Simulation summary

Within HSE06, TiSnO3 (P21/m, #11) (+2.4% biaxial strain in the (010) plane, other dimensions held) is found to have a theoretical smallest direct gap of 3.339 eV.

CuRb3I2 (Immm, #71) was studied in HSE06 (remark: without LO-TO splitting), where its top optical phonon equals 74 cm-1.

Ga5PBi2Sb2 (R3m) was studied in WC, where its density of states within about 0.2 eV of the Fermi level equals 0.079 states/eV per atom.

Within HSE06, CuY4La (P4/mmm, #123) (remark: without LO-TO splitting) is found to have a top optical phonon of 136 cm-1.

Ti6CN5 (P-31m, #162) was studied in PBEsol+DMFT, where its largest lasting moment of a d shell in the paramagnet equals 0.066 μB, its largest instantaneous moment of a d shell equals 1.449 μB and its mass enhancement of the quasiparticles equals 1.137.

Within SevenNet-l3i5 (machine-learned potential), RuLa2KO6 (C2/m, #12) (remark: not the ground state) is found to have an energy of formation of -2.3 eV/atom.

Al2Cu4HfSr (P-6m2, #187) was studied in MACE-MPA-0 (machine-learned potential), where its volume equals 18 Å³/atom.

Within HSE06, B3P2Sb (Imm2, #44) is found to have a theoretical smallest direct gap of 1.439 eV.